Computed values

With r2SCAN, we obtain for SrAlSi [P63/mmc] an average volume per atom of 25.0 Å3/atom. With r2SCAN+rVV10, we obtain for calcite-type GaBO₃ a modulus of rigidity (G) of 120 GPa and a Young's modulus of 304 GPa. With r2SCAN, we obtain for TiVNiAl7 [I4/mmm] (no spin) an average volume per atom of 14.4 Å3/atom. With PBE, we obtain for Sc₂Mn [I4/mcm] a magnetic moment per atom of 0.49 Bohr magnetons per atom.